Compound & Symmetry & System & Method & Remark & Result & experimental value \\
\hline
V$_{2}$TiWS$_{8}$ & #25 & - & PBEsol+SOC & - & density of states within about 0.4 eV of the Fermi energy 0.503 states/eV per atom; maximum local spin moment 0.750 μ_B; magnitude of the largest atomic orbital magnetic moment 0.003 μ_B & - \\
Cu$_{2}$VTe$_{4}$ & #111 & - & r²SCAN+D3(BJ) & - & density of states within about 0.4 eV of the Fermi energy 0.644 states/eV per atom; highest Γ-point phonon frequency of the simulation cell 320.3 cm^-1 & - \\
Hf$_{2}$ZrTiN$_{2}$ & #38 & - & r2SCAN & - & density of states within about 0.4 eV of the Fermi energy 0.426 states/eV per atom & - \\
TaV$_{2}$Ir$_{3}$Rh$_{3}$Zn$_{3}$ & #44 & - & PBEsol & - & density of states within about 0.4 eV of the Fermi energy 0.551 states/eV per atom; polycrystalline shear modulus in the Voigt-Reuss-Hill approximation 98.31 GPa; Young's modulus (Voigt–Reuss–Hill average) 261.4 GPa; highest Γ-point phonon frequency of the simulation cell 238.9 cm^-1; enthalpy of mixing ΔH$_{mix}$ from the I$\bar{4}$m2 end members TaIrRhZn and VIrRhZn 2.563 meV/atom; Poisson's ratio from the Hill-averaged bulk and shear moduli 0.330 & - \\
CrIr & #123 & - & LDA & - & density of states within about 0.4 eV of the Fermi energy 1.068 states/eV per atom & - \\
PtSe$_{2}$ & #12 & - & optB88-vdW & - & density of states within about 0.4 eV of the Fermi energy 0.260 states/eV per atom & - \\
Ca2Zn & I4/mcm & - & HSE06 & doubtful & density of states within about 0.4 eV of the Fermi energy 0.655 states/eV per atom & - \\
HfZr$_{2}$Ti$_{3}$N$_{6}$ & #12 & - & r²SCAN+rVV10 & - & density of states within about 0.4 eV of the Fermi energy 0.382 states/eV per atom; enthalpy of mixing ΔH$_{mix}$ from the R$\bar{3}$m end members HfTiN$_{2}$ and ZrTiN$_{2}$ 0.024 meV/atom & - \\
Co$_{3}$IrPt$_{8}$ & #12 & - & r2SCAN & - & density of states within about 0.4 eV of the Fermi energy 0.849 states/eV per atom; spin polarisation of the electronic states near the Fermi level -24.22 %; polycrystalline shear modulus in the Voigt-Reuss-Hill approximation 105.2 GPa; Young's modulus (Voigt–Reuss–Hill average) 277.1 GPa; highest Γ-point phonon frequency of the simulation cell 215.6 cm^-1; maximum local spin moment 2.247 μ_B & - \\
W$_{5}$VN$_{6}$ & #187 & - & BEEF-vdW & - & density of states within about 0.4 eV of the Fermi energy 0.530 states/eV per atom & - \\
Sc6AlGaSi4 & C2/m & - & HSE06 & - & density of states within about 0.4 eV of the Fermi energy 0.404 states/eV per atom & - \\
Sr$_{2}$LaRu$_{3}$O$_{9}$ & #164 & - & r2SCAN & - & density of states within about 0.4 eV of the Fermi energy 0.363 states/eV per atom; spin polarisation of the electronic states near the Fermi level -72.19 %; highest Γ-point phonon frequency of the simulation cell 679.0 cm^-1; maximum local spin moment 1.095 μ_B & - \\
Sr$_{4}$Pd$_{4}$SbAs$_{3}$ & #44 & - & r²SCAN+rVV10 & doubtful & density of states within about 0.4 eV of the Fermi energy 0.571 states/eV per atom & - \\
La$_{6}$SnPbO$_{4}$ & #65 & - & LDA & - & density of states within about 0.4 eV of the Fermi energy 0.473 states/eV per atom & - \\
PtTe & #63 & - & PBEsol & - & density of states within about 0.4 eV of the Fermi energy 0.538 states/eV per atom; highest Γ-point phonon frequency of the simulation cell 161.6 cm^-1 & - \\
NiIn2 & Fm-3m & - & LDA & doubtful & density of states within about 0.4 eV of the Fermi energy 0.385 states/eV per atom & - \\
Ta$_{2}$NbPtS$_{8}$ & #25 & - & LDA & - & density of states within about 0.4 eV of the Fermi energy 0.538 states/eV per atom & - \\
LaZnGe & P-6m2 & - & OFR2 & - & density of states within about 0.4 eV of the Fermi energy 0.605 states/eV per atom & - \\
SnSO & P21212 & - & HSE06 & - & density of states within about 0.4 eV of the Fermi energy 0.040 states/eV per atom & - \\
Nb$_{2}$PtAl$_{3}$ & #194 & cell parameters taken from Nb$_{2}$NiAl$_{3}$ & r2SCAN & - & density of states within about 0.4 eV of the Fermi energy 0.360 states/eV per atom & - \\
FrRbSe$_{4}$ & #12 & - & r2SCAN & doubtful: it relaxed to a cell whose proportions differ from the given one's by over 8% & density of states within about 0.4 eV of the Fermi energy 0.498 states/eV per atom & - \\
TaNb$_{4}$ & #87 & - & HSE06 & - & density of states within about 0.4 eV of the Fermi energy 1.161 states/eV per atom & - \\
MnNi$_{3}$ & #166 & - & SOGGA11 & - & density of states within about 0.4 eV of the Fermi energy 1.377 states/eV per atom; spin polarisation of the electronic states near the Fermi level 4.70 %; maximum local spin moment 3.258 μ_B & MnNi3 (Pm-3m): ordered moment = 3.18 μB (for Mn, ordered alloy, average Mn moment) \\
Sn$_{2}$Se$_{3}$ & #12 & - & r²SCAN+D3(BJ) & - & density of states within about 0.4 eV of the Fermi energy 0.389 states/eV per atom & - \\